Simulation summary

HSE06+D3(BJ)-ATM gives Sc5AlN6 (P-6m2) a theoretical smallest valence-to-conduction band gap at the same k-point of 2.645 eV.
HSE06@PBE gives Mg2SnGeN4 (Pc) (under biaxial strain of +1.5% in the (100) plane) a theoretical smallest valence-to-conduction band gap at the same k-point of 2.615 eV.
HSE06 predicts that Hg2Zn2S3Se (P3m1) has a theoretical smallest valence-to-conduction band gap at the same k-point of 1.223 eV.
HSE06@PBE gives HfSnO4 (R-3m) (5 GPa) a theoretical smallest valence-to-conduction band gap at the same k-point of 4.600 eV.
rev-vdW-DF2 gives BiScO3 (P4mm) a theoretical smallest valence-to-conduction band gap at the same k-point of 2.184 eV.
r²SCAN0 gives Sc3AlN4 (Cmmm) a theoretical smallest valence-to-conduction band gap at the same k-point of 2.312 eV.
r2SCAN gives W2Mo2S3Se5 (P3m1) (2 GPa) a theoretical smallest valence-to-conduction band gap at the same k-point of 1.380 eV.
HSE06@PBE predicts that GaBP2 (R3m) has a theoretical smallest valence-to-conduction band gap at the same k-point of 2.001 eV.
GW (G₀W₀@PBE) predicts that CuAu-ordered GaAlN2 (under biaxial strain of -0.5% in the (110) plane) has a theoretical smallest valence-to-conduction band gap at the same k-point of 3.853 eV.
PBE0 gives Cu2TlGaS4 (I-4) a theoretical smallest valence-to-conduction band gap at the same k-point of 1.561 eV.
PBEsol predicts that SiC3 (Imm2) (at the lattice parameters of GeC3) has a theoretical smallest valence-to-conduction band gap at the same k-point of 0.999 eV.
GW (G₀W₀@PBE) gives GaAlAs2 (P3m1) (-1.6% biaxial strain in the (0001) plane) a theoretical smallest valence-to-conduction band gap at the same k-point of 1.691 eV.